{"formula": "CaB₂S₄", "sg": "P2₁/c, No. 14", "xc": "r2SCAN shifted to the HSE06 gap", "E_onset (direct absorption, α = 1/μm) [eV]": 4.07, "calculated absorption onset relative to the band gap [eV]": 0.19, "E_onset (direct absorption, α = 10/μm) [eV]": 4.75, "α_dir(589 nm) [per μm]": 0.00, "theoretical maximum power conversion efficiency of a 0.5 μm thick solar cell from direct absorption [%]": 0.0}